Calculated properties

A neutral Ge monovacancy (site 1 of 2) in ordered Ge0.25Si0.75 in P31m, trigonal (72-atom simulation cell, Si-rich chemical potentials) was studied in HSE (remark: doubtful: it includes the strain energy of another functional's geometry), where its ΔEf equals 4.27 eV.